PdTi2Ge2 in P4/mbm, Pb substituting for Ge, 12.5% Pb by r²SCAN → density of states N(E) averaged over approximately EF ± 0.4 eV 0.685 states/eV per atom
Ba2InO3F in P4/nmm by r²SCAN → calculated min. direct gap 3.484 eV